compound & symmetry & theory & result \\
\hline
Pt2ZnGa2 & P-3m1 & DFT-r2SCAN & NN Pt–Ga separation 2.49 angstrom; NN Pt–Zn separation 2.60 angstrom \\
Y2FePtC & P4/mmm & DFT-r2SCAN & worst-axis resistivity scaling figure of merit ρ0 × λ 22.3 ×10⁻¹⁶ Ω m² \\
AgTe5Y6 & C2/m & r2SCAN+rVV10 & formation energy -1.36 eV per atom \\
Rb2SnTeSe2 & P-1 & r2SCAN+rVV10 & mean atomic volume 38.0 Å^3/atom \\